Simulation summary

Crystal; Case; Method; Remark; Ionization energy (IE) on the side nearer the dopant atoms [eV]; Ionization energy at the surface far from the dopants [eV]; Electron affinity χ on the dopant side [eV]; Electron affinity of the far surface [eV]; Calculated energy gap (counting any surface states) [eV]
free-standing α-Al2O3(0001) slab (corundum, R-3c) with 7 cation layers; clean 2×2 slab cell, 1 Sc replacing Al per 78 Å² cell, dopants one cation layer below the surface, indices w.r.t. the 4.8 × 4.8 × 13.0 Å cell; r²SCAN+rVV10; "not checked against measurements; the k-mesh can miss a band edge"; 6.53; 6.65; 1.25; 1.37; 5.28